According to transition-state theory on optB88-vdW//r²SCAN+rVV10, MoO2Cl2 adsorbed on a full inhibitor layer of CF3COOH (bound by CF3COOH + OH* → C2O2F3* + H2O; 3.6 per nm²), less one molecule per cell, on amorphous Al$_{2}$O$_{3}$ with 7.2×10¹⁴ OH/cm² (1.11 nm² supercell) (remark: not checked against measurements; one patch of a glass that a learned potential made; the slab has a lower form; with estimated vibrations) has a Arrhenius activation energy of molecular desorption (400 °C) of 1.14 eV, a log10 of the rate constant of molecular desorption in s⁻¹ (250 °C) of 7.4, a log10 of the rate constant of molecular desorption in s⁻¹ (400 °C) of 9.9 and a log10 of the rate constant of molecular desorption in s⁻¹ (550 °C) of 11.5. At the transition-state theory on optB88-vdW//r²SCAN+rVV10 level, tricarbonyl(trimethylenemethane)ruthenium adsorbed on a full inhibitor layer of 2,2,6,6-tetramethyl-3,5-heptanedione (enol) (bound by Hthd → C11H19O2* + ½ H2; 1.9 per nm²), less one molecule per cell, on bare Ru(0001) surface (1.57 nm² supercell) (remark: not checked against measurements; with estimated vibrations) shows a Arrhenius activation energy of molecular desorption (250 °C) of 1.21 eV, a log10 of the rate constant of molecular desorption in s⁻¹ (150 °C) of 3.7, a log10 of the rate constant of molecular desorption in s⁻¹ (250 °C) of 6.5 and a log10 of the rate constant of molecular desorption in s⁻¹ (350 °C) of 8.4. According to transition-state theory on optB88-vdW//r²SCAN+rVV10, tetrakis(tert-butoxo)hafnium adsorbed on a full inhibitor layer of pyridine (bound by pyridine → C5H4N* + ½ H2; 4.7 per nm²), less one molecule per cell, on bare Cu(111) (1.48 nm² cell) (remark: not checked against measurements; with estimated vibrations) has a Arrhenius activation energy of molecular desorption (250 °C) of 1.14 eV, a log10 of the rate constant of molecular desorption in s⁻¹ (150 °C) of 7.2, a log10 of the rate constant of molecular desorption in s⁻¹ (250 °C) of 9.8 and a log10 of the rate constant of molecular desorption in s⁻¹ (350 °C) of 11.6. At the transition-state theory on HSE06-D3(BJ)//r²SCAN+rVV10 level, bis(ethylcyclopentadienyl)ruthenium adsorbed on a full inhibitor layer of 3-hexyne (bound by hexyne + H* → C6H11*; 3.0 per nm²), less one molecule per cell, on hydroxylated ZrO$_{2}$($\bar{1}$11) in the monoclinic phase, with 4.5 bridging OH/nm² (1.33 nm² supercell) (remark: not checked against measurements; the reference layer relaxed to a lower form; with estimated vibrations) shows a Arrhenius activation energy of molecular desorption (250 °C) of 0.69 eV, a log10 of the rate constant of molecular desorption in s⁻¹ (150 °C) of 10.0, a log10 of the rate constant of molecular desorption in s⁻¹ (250 °C) of 11.6 and a log10 of the rate constant of molecular desorption in s⁻¹ (350 °C) of 12.6. According to transition-state theory on r²SCAN+rVV10, (1,3-cyclohexadiene)(p-cymene)ruthenium adsorbed on AlN(0001) with three NH$_{2}$ and one NH$_{3}$ per four surface Al atoms (1.00 nm² supercell) (remark: not checked against measurements; crowded by its periodic images; the polar slab has an unscreened field) has a Arrhenius activation energy of molecular desorption (250 °C) of 0.78 eV, a log10 of the prefactor of molecular desorption in s⁻¹ (250 °C) of 17.9, a log10 of the rate constant of molecular desorption in s⁻¹ (150 °C) of 8.6, a log10 of the rate constant of molecular desorption in s⁻¹ (250 °C) of 10.4, a log10 of the rate constant of molecular desorption in s⁻¹ (350 °C) of 11.6 and a log10 of the rate constant of molecular desorption in s⁻¹ (450 °C) of 12.4. At the transition-state theory on optB88-vdW//r²SCAN+rVV10 level, H2 adsorbed on amorphous HfO2 with 6.7 OH per nm², carrying the product of O-H* + MoO2Cl2 → O-MoO2Cl* + HCl (1.19 nm² cell) (remark: not checked against measurements; one patch of a glass that a learned potential made) shows a Arrhenius activation energy of molecular desorption (250 °C) of 0.03 eV, a log10 of the rate constant of molecular desorption in s⁻¹ (150 °C) of 12.3, a log10 of the rate constant of molecular desorption in s⁻¹ (250 °C) of 12.4, a log10 of the rate constant of molecular desorption in s⁻¹ (350 °C) of 12.5 and a log10 of the rate constant of molecular desorption in s⁻¹ (450 °C) of 12.5. According to transition-state theory on rev-vdW-DF2//r²SCAN+rVV10, TaCl5 adsorbed on amorphous SiO$_{2}$ with 4.1×10¹⁴ OH/cm² (1.45 nm² supercell) (remark: not checked against measurements; one patch of a glass that a learned potential made; the slab has a lower form) has a Arrhenius activation energy of molecular desorption (250 °C) of 0.91 eV, a log10 of the rate constant of molecular desorption in s⁻¹ (150 °C) of 6.7, a log10 of the rate constant of molecular desorption in s⁻¹ (250 °C) of 8.9, a log10 of the rate constant of molecular desorption in s⁻¹ (350 °C) of 10.3 and a log10 of the rate constant of molecular desorption in s⁻¹ (450 °C) of 11.2. According to transition-state theory on r²SCAN+rVV10, MoCl5 adsorbed on a full inhibitor layer of aniline (bound by aniline → C6H6N* + ½ H2; 2.0 per nm²) on bare Co(0001) (1.47 nm² cell) (remark: not checked against measurements; the inhibitors move aside, over an unknown barrier; with estimated vibrations) has a Arrhenius activation energy of molecular desorption (400 °C) of 3.46 eV, a log10 of the prefactor of molecular desorption in s⁻¹ (400 °C) of 17.9, a log10 of the rate constant of molecular desorption in s⁻¹ (250 °C) of -15.5, a log10 of the rate constant of molecular desorption in s⁻¹ (400 °C) of -8.0 and a log10 of the rate constant of molecular desorption in s⁻¹ (550 °C) of -3.3. At the transition-state theory on optB88-vdW//r²SCAN+rVV10 level, (1-ethyl-1,4-cyclohexadiene)(ethylbenzene)ruthenium adsorbed on a full inhibitor layer of bis(dimethylamino)dimethylsilane (bound by SiMe2(NMe2)2 → SiC4H12N* + C2H6N*; 1.1 per nm²), less one molecule per cell, on bare (100) face of TiN (1.78 nm² supercell) (remark: not checked against measurements; with estimated vibrations) shows a Arrhenius activation energy of molecular desorption (250 °C) of 1.31 eV, a log10 of the rate constant of molecular desorption in s⁻¹ (150 °C) of 2.6, a log10 of the rate constant of molecular desorption in s⁻¹ (250 °C) of 5.6 and a log10 of the rate constant of molecular desorption in s⁻¹ (350 °C) of 7.6. At the transition-state theory on optB88-vdW//r²SCAN+rVV10 level, HfCl4 adsorbed on disordered RuO2 layer on Ru(0001), with 3.8 OH per nm² (a model of ruthenium's native oxide) (1.57 nm² cell) (remark: not checked against measurements; includes a change of the surface's moments; its electronic state is in doubt; one patch of a glass that a learned potential made) shows a Arrhenius activation energy of molecular desorption (250 °C) of 1.80 eV, a log10 of the rate constant of molecular desorption in s⁻¹ (150 °C) of -4.0, a log10 of the rate constant of molecular desorption in s⁻¹ (250 °C) of 0.1, a log10 of the rate constant of molecular desorption in s⁻¹ (350 °C) of 2.9 and a log10 of the rate constant of molecular desorption in s⁻¹ (450 °C) of 4.8. According to transition-state theory on optB88-vdW//r²SCAN+rVV10, Mo(CO)6 adsorbed on a full inhibitor layer of benzotriazole (bound by benzotriazole → C6H5N3*; 2.0 per nm²) on bare Mo(110) (1.54 nm² cell) (remark: not checked against measurements; with estimated vibrations) has a Arrhenius activation energy of molecular desorption (250 °C) of 0.58 eV, a log10 of the rate constant of molecular desorption in s⁻¹ (150 °C) of 9.4, a log10 of the rate constant of molecular desorption in s⁻¹ (250 °C) of 10.8 and a log10 of the rate constant of molecular desorption in s⁻¹ (350 °C) of 11.7. According to transition-state theory on optB88-vdW//r²SCAN+rVV10, HfCl4 adsorbed on a full inhibitor layer of 1,2,4-triazole (bound by triazole + NH2* → C2H2N3* + NH3; 3.4 per nm²) on a-Si$_{3}$N$_{4}$ with 4.3 NH$_{2}$/nm² and 4.3 NH/nm² (1.16 nm² supercell) (remark: not checked against measurements; one patch of a glass that a learned potential made; the slab has a lower form; with estimated vibrations) has a Arrhenius activation energy of molecular desorption (250 °C) of 1.53 eV, a log10 of the rate constant of molecular desorption in s⁻¹ (150 °C) of -0.1, a log10 of the rate constant of molecular desorption in s⁻¹ (250 °C) of 3.4 and a log10 of the rate constant of molecular desorption in s⁻¹ (350 °C) of 5.7. According to transition-state theory on HSE06-D3(BJ)//r²SCAN+rVV10, tetrakis(ethylmethylamido)hafnium adsorbed on Si(100)-(2×1) with two H per dimer, one on each dimer atom (1.18 nm² supercell) (remark: not checked against measurements) has a Arrhenius activation energy of molecular desorption (250 °C) of 0.86 eV, a log10 of the rate constant of molecular desorption in s⁻¹ (150 °C) of 9.3, a log10 of the rate constant of molecular desorption in s⁻¹ (250 °C) of 11.3 and a log10 of the rate constant of molecular desorption in s⁻¹ (350 °C) of 12.7. At the transition-state theory on optB88-vdW//r²SCAN+rVV10 level, bis(cyclopentadienyl)ruthenium adsorbed on bare W(110) (1.13 nm² cell) (remark: not checked against measurements; crowded by its periodic images; the adsorbed molecule has a nearly broken bond) shows a Arrhenius activation energy of molecular desorption (250 °C) of 2.86 eV, a log10 of the rate constant of molecular desorption in s⁻¹ (150 °C) of -16.0, a log10 of the rate constant of molecular desorption in s⁻¹ (250 °C) of -9.5, a log10 of the rate constant of molecular desorption in s⁻¹ (350 °C) of -5.1 and a log10 of the rate constant of molecular desorption in s⁻¹ (450 °C) of -2.0. According to transition-state theory on HSE06-D3(BJ)//r²SCAN+rVV10, tricarbonyl(trimethylenemethane)ruthenium adsorbed on a full inhibitor layer of (dimethylamino)trimethylsilane (bound by SiMe3(NMe2) + H* → SiC3H9* + C2H7N; 2.8 per nm²), less one molecule per cell, on Cu$_{2}$O(100) with 5.6 bridging OH per 100 Å² (model for the native oxide on copper) (1.43 nm² supercell) (remark: not checked against measurements; with estimated vibrations) has a Arrhenius activation energy of molecular desorption (250 °C) of 0.71 eV, a log10 of the rate constant of molecular desorption in s⁻¹ (150 °C) of 9.1, a log10 of the rate constant of molecular desorption in s⁻¹ (250 °C) of 10.7 and a log10 of the rate constant of molecular desorption in s⁻¹ (350 °C) of 11.8. At the transition-state theory on rev-vdW-DF2//r²SCAN+rVV10 level, MoO2Cl2 adsorbed on a full inhibitor layer of 3-hexyne (bound by hexyne → C6H9* + H*; 2.6 per nm²), less one molecule per cell, on bare TiSi$_{2}$(001) in the C54 phase (1.57 nm² supercell) (remark: not checked against measurements; its electronic state is in doubt; the slab has a lower form; with estimated vibrations) shows a Arrhenius activation energy of molecular desorption (400 °C) of 4.26 eV, a log10 of the rate constant of molecular desorption in s⁻¹ (250 °C) of -23.2, a log10 of the rate constant of molecular desorption in s⁻¹ (400 °C) of -14.0 and a log10 of the rate constant of molecular desorption in s⁻¹ (550 °C) of -8.2. At the transition-state theory on HSE06-D3(BJ)//r²SCAN+rVV10 level, tricarbonyl(trimethylenemethane)ruthenium adsorbed on a full inhibitor layer of trimethoxy(propyl)silane (bound by Si(nPr)(OMe)3 + H* → SiC5H13O2* + CH4O; 1.6 per nm²), less one molecule per cell, on amorphous Ta$_{2}$O$_{5}$ with 4.7×10¹⁴ OH/cm² (1.27 nm² supercell) (remark: not checked against measurements; one patch of a glass that a learned potential made; the slab has a lower form; with estimated vibrations) shows a Arrhenius activation energy of molecular desorption (250 °C) of 0.68 eV, a log10 of the rate constant of molecular desorption in s⁻¹ (150 °C) of 9.5, a log10 of the rate constant of molecular desorption in s⁻¹ (250 °C) of 11.0 and a log10 of the rate constant of molecular desorption in s⁻¹ (350 °C) of 12.1. According to transition-state theory on rev-vdW-DF2//r²SCAN+rVV10, MoCl5 adsorbed on a full inhibitor layer of butylphosphonic acid (bound by BuPO3H2 + OH* → PC4H10O3* + H2O; 1.4 per nm²) on native oxide of tungsten, modeled as amorphous WO$_{3}$ with 4.1 OH per nm² (1.46 nm² supercell) (remark: not checked against measurements; one patch of a glass that a learned potential made; with estimated vibrations) has a Arrhenius activation energy of molecular desorption (400 °C) of 0.62 eV, a log10 of the rate constant of molecular desorption in s⁻¹ (250 °C) of 11.2 and a log10 of the rate constant of molecular desorption in s⁻¹ (400 °C) of 12.6. At the transition-state theory on r²SCAN+rVV10 level, MoCl5 adsorbed on a full inhibitor layer of aniline (bound by aniline → C6H6N* + ½ H2; 4.3 per nm²) on bare (110) face of NiAl (0.92 nm² supercell) (remark: not checked against measurements; the adsorbed precursor is ionized, so this holds only at about one per cell; with estimated vibrations) shows a Arrhenius activation energy of molecular desorption (400 °C) of 0.91 eV, a log10 of the prefactor of molecular desorption in s⁻¹ (400 °C) of 16.8, a log10 of the rate constant of molecular desorption in s⁻¹ (250 °C) of 8.1, a log10 of the rate constant of molecular desorption in s⁻¹ (400 °C) of 10.0 and a log10 of the rate constant of molecular desorption in s⁻¹ (550 °C) of 11.3.